First-principles data

Y₂Au₃Zn (space group Fmmm) / r²SCAN / states at the Fermi level: 0.68 per eV per atom